When VNi₆ (R-3m, No. 166) is calculated with r2SCAN, the worst-axis resistivity scaling figure of merit ρ0 × λ is 13.3 ×10⁻¹⁶ Ω m².

We ran r2SCAN shifted to the HSE06 gap on BaNbF₆ (R-3m, No. 166) and found that its calculated blueshift of the absorption onset from the bandgap is 0.07 eV, its energy at which direct absorption first reaches 10 per micrometre is 7.87 eV, its absorption coefficient at 589 nm from direct transitions is 0.00 per μm and its photovoltaic efficiency limit of a 0.5 μm film from direct optical transitions is 3.7 %.

When ZrTiBi (Cmcm) is calculated with r2SCAN, the worst-axis resistivity scaling figure of merit ρ0 × λ is 39.0 ×10⁻¹⁶ Ω m² and the spin polarisation of the current is 16 %.

We ran r2SCAN on BiNF₃ (C2/c, No. 15) and found that its energy above the hull (EAH) is 104 meV per atom, its energy of cohesion is 3.93 eV per atom, its mass per unit volume is 5.45 g cm⁻³ and its SOC-corrected formation energy is -1.877 eV per atom.

When Zr₂MnPt (P4/mmm, No. 123) is calculated with r2SCAN, the K0 is 120 GPa.

We ran r2SCAN on the 121Sb Mössbauer spectrum of SrMnSbF (P4/nmm, No. 129) and found that its Sb IS vs. InSb is 1.43 mm/s, its Mössbauer quadrupole coupling of antimony is 1.72 mm/s, its electric field gradient Vzz at Sb is -3.92 ×10²¹ V/m² and its ηQ(Sb) is 0.00.

We ran r2SCAN on Ni₁₃ZnGe₈ (P3₁21, No. 152) and found that its ⟨V_Bader⟩(Ni) is 11.0 Å³, its ⟨V_Bader⟩(Zn) is 10.7 Å³ and its ⟨V_Bader⟩(Ge) is 13.9 Å³.

We ran r2SCAN on Ca₂AgAu₄Ga₃ (P-4m2, No. 115) and found that its abs. cross section per particle volume (small sphere in water, 400–700 nm) is 31 μm²/μm³ and its abs. cross section per particle volume (small sphere in water, 700–1350 nm) is 3.9 μm²/μm³.